Simulation summary

I on NbSi2(10-12), Si-terminated and precovered with 15.6 Si adatoms/nm², slab cell with a surface area of 1.53 nm²; r2SCAN+rVV10//rev-vdW-DF2 (remark: the same calculation in rev-vdW-DF2 missed its lab check on clean surfaces; the surface itself rearranges; the layer rearranges into a lower form than its reference; an adsorbed state may be short-lived; the layer has a lower arrangement that the search missed; the layer is metastable); adsorption energy (negative values indicate binding): -2.86 eV; shift in adsorption energy vs. the clean surface (positive if weaker): 0.02 eV
H2 adsorbed on Si-terminated tetragonal WSi2(112) precovered with 12.1 O per nm², 1.24 nm² cell; RPBE//rev-vdW-DF2 (remark: the same calculation in rev-vdW-DF2 missed its lab check on clean surfaces; the surface itself rearranges; may include a further rebuilding of the surface); adsorption energy (negative values indicate binding): 0.02 eV; shift in adsorption energy vs. the clean surface (positive if weaker): 0.01 eV
Si2H6 adsorbed on the (111) surface of rhodium precovered with 1.3 hfac per nm², 1.57 nm² cell, hfac: hexafluoroacetylacetonate; rev-vdW-DF2 (remark: this method missed its lab check on clean surfaces; it may split as it lands); adsorption energy (negative values indicate binding): -0.22 eV
SiH2(NEt2)2 adsorbed on α-cristobalite SiO2(101) with 4.9 F per nm², undissociated, 0.61 molecules/nm²; HSE06-D3//r2SCAN+rVV10 (remark: not checked against measurements); E_ads (negative for stable adsorption): -0.67 eV